Within r2SCAN+rVV10, the fcc nickel(111)/cubic titanium nitride (100) interface is found to have a separation work of 2.56 J/m2, a smallest cross-interface atomic separation of 2.00 angstrom and a contact potential difference V_CPD of 2.05 eV.
P-3m1 PtS2(0001) on R-3c InF3(0001) was studied in r2SCAN+rVV10, where its separation work equals 0.14 J/m2, its smallest cross-interface atomic separation equals 2.84 angstrom and its interface dipole (ID) equals -0.21 eV.
Cmcm YSi(010) on P-6m2 GaSe(0001) was studied in r2SCAN+rVV10 (remark: this method failed a lab check: work of separation), where its separation work equals 0.78 J/m2.
Within r2SCAN+rVV10, the titanium disilicide (001) [Cmcm]/tetragonal Si3Ge(210) [diamond structure (310)] interface (remark: this method failed a lab check: work of separation) is found to have a separation work of 1.85 J/m2.
the monoclinic vanadium pentoxide (001)/cubic zirconia(111) interface was studied in r2SCAN+rVV10, where its separation work equals 0.46 J/m2, its smallest cross-interface atomic separation equals 2.34 angstrom and its interface dipole (ID) equals 0.14 eV.
Within r2SCAN+rVV10, the cubic thorium mononitride (111)/monoclinic arsenic trisulfide (010) interface (remark: this method failed a lab check: work of separation) is found to have a separation work of 0.40 J/m2.
the hexagonal tungsten diselenide (0001)/tetragonal Si3Ge(110) [diamond structure (100)] interface was studied in r2SCAN+rVV10, where its separation work equals 0.32 J/m2, its smallest cross-interface atomic separation equals 2.79 angstrom and its interface dipole (ID) equals -0.61 eV.
P6/mmm YGa2(0001) on P21/m Pt6Si5(001) was studied in r2SCAN+rVV10, where its separation work equals 3.56 J/m2, its smallest cross-interface atomic separation equals 2.77 angstrom and its contact potential difference V_CPD equals -1.41 eV.
Within r2SCAN+rVV10, the tetragonal AlInAs2(112) [zincblende (110)]/orthorhombic nickel ferrite (100) [spinel (110)] interface is found to have a separation work of 1.66 J/m2, a smallest cross-interface atomic separation of 1.77 angstrom and an interface dipole (ID) of -0.36 eV.
the B2 TiRe(111)/rhombohedral magnesium titanate (0001) interface was studied in r2SCAN+rVV10 (remark: this method failed a lab check: work of separation), where its separation work equals 1.60 J/m2.
Within r2SCAN+rVV10, cobalt aluminide (110) on top of β-YF3-structured yttrium fluoride (001) (remark: this method failed a lab check: a work of adhesion's change between two substrates) is found to have an ideal work of separation (W_sep) of 0.69 J/m2, a work of adhesion (lesser of the work of separation and twice the metal surface energy) of 0.69 J/m2 and a Young's contact angle of 138 deg.
Within r2SCAN+rVV10, the tetragonal K2HgO2(001)/orthorhombic palladium tetrafluoride (010) interface is found to have a separation work of 1.46 J/m2, a smallest cross-interface atomic separation of 2.53 angstrom and an interface dipole (ID) of -7.10 eV.
the trigonal SrMg2As2(0001)/tetragonal copper zinc germanium sulfide (001) interface was studied in r2SCAN+rVV10, where its separation work equals 0.98 J/m2, its smallest cross-interface atomic separation equals 2.32 angstrom and its interface dipole (ID) equals -0.68 eV.
Within r2SCAN+rVV10, ruthenium(0001) on top of alumina(01−12) (corundum type) (remark: this method failed a lab check: a work of adhesion's change between two substrates) is found to have an ideal work of separation (W_sep) of 1.61 J/m2, a work of adhesion (lesser of the work of separation and twice the metal surface energy) of 1.61 J/m2 and a Young's contact angle of 120 deg.
tungsten(110) on top of N-terminated ε-Fe2N-structured ditantalum nitride (11−21) was studied in r2SCAN+rVV10, where its ideal work of separation (W_sep) equals 3.91 J/m2, its work of adhesion (lesser of the work of separation and twice the metal surface energy) equals 3.91 J/m2, its Young's contact angle equals 90 deg and its equilibrium interfacial distance d0 equals 1.39 angstrom.
the orthorhombic Pd2B(010)/tetragonal zinc germanium arsenide (110) interface was studied in r2SCAN+rVV10 (remark: this method failed a lab check: work of separation), where its separation work equals 1.70 J/m2.
Within r2SCAN+rVV10, the trigonal tantalum hemicarbide (10-10)/hexagonal vanadium phosphide (10-10) interface is found to have a separation work of 3.93 J/m2, a smallest cross-interface atomic separation of 2.27 angstrom and a contact potential difference V_CPD of -0.72 eV.
the hexagonal Nb5N6(0001)/cubic MgPd(111) interface was studied in r2SCAN+rVV10, where its separation work equals 2.42 J/m2, its smallest cross-interface atomic separation equals 2.07 angstrom and its contact potential difference V_CPD equals 0.09 eV.
the tetragonal titanium aluminide (110)/hexagonal niobium diboride (10-11) interface was studied in r2SCAN+rVV10, where its separation work equals 3.37 J/m2, its smallest cross-interface atomic separation equals 2.19 angstrom and its contact potential difference V_CPD equals -0.19 eV.
the orthorhombic titanium monosilicide (110)/cubic germanium telluride (110) interface was studied in r2SCAN+rVV10 (remark: this method failed a lab check: work of separation), where its separation work equals 1.37 J/m2.
iridium(111) on top of wurtzite-structured aluminum nitride (11−20) was studied in r2SCAN+rVV10 (remark: this method failed its lab check), where its ideal work of separation (W_sep) equals 2.29 J/m2, its work of adhesion (lesser of the work of separation and twice the metal surface energy) equals 2.29 J/m2 and its Young's contact angle equals 102 deg.
Within r2SCAN+rVV10, P63/mmc Ta2GaC(0001) on Fddd Ag2SeO4(001) (remark: this method failed a lab check: work of separation) is found to have a separation work of 5.49 J/m2.
Within r2SCAN+rVV10, AgMg(110) on top of B-terminated rhenium diboride-structured rhenium diboride (0001) is found to have an ideal work of separation (W_sep) of 1.93 J/m2, a work of adhesion (lesser of the work of separation and twice the metal surface energy) of 1.93 J/m2, a Young's contact angle of 40 deg and an equilibrium interfacial distance d0 of 2.13 angstrom.
Within r2SCAN+rVV10, lanthanum(001) on top of WSi-terminated W5Si3-structured pentatungsten trisilicide (110) (remark: this method failed its lab check) is found to have an ideal work of separation (W_sep) of 3.07 J/m2, a work of adhesion (lesser of the work of separation and twice the metal surface energy) of 1.68 J/m2 and a Young's contact angle of 0 deg.